First-principles data

According to r2SCAN, WMnP<sub>2</sub> (#194) has a stabilisation energy of non-collinear magnetic order with respect to the lowest-energy collinear order of 0.0 meV per magnetic atom, a noncollinear stabilization energy with the crystal structure held fixed of 0.0 meV per magnetic atom, a stabilisation energy of non-coplanar magnetic order with respect to the lowest-energy planar or collinear order of 0.0 meV per magnetic atom, an E(trial's own order) − E(lowest order found, collinear or not) of 0.0 meV per magnetic atom, a m<sub>net</sub> per magnetic atom (spins free to rotate) of 0.00 Bohr magnetons and a μ₀M (noncollinearity allowed) of 0.00 T.